Simulation summary

Task: estimate the r²SCAN+SOC result for PdAg3 (Pm-3m).
Answer: average vF 9.708 10⁵ m/s

Q: What does HSE06 give for SrPdSiGe2 (Fmm2)?
A: The mean density of states in a window of roughly ±0.4 eV centred on EF is 0.300 states/eV per atom.

Q: What does MACE-MPA-0 (machine-learned potential) give for ThCr2Si2-type SrCo2Si2?
A: The V/N is 16.8 Å³/atom.

Q: What does vdW-DF give for Al2CO (R-3m) (+3% biaxial strain parallel to (11-20), zero out-of-plane strain)?
A: The theoretical energy gap is 0.39 eV.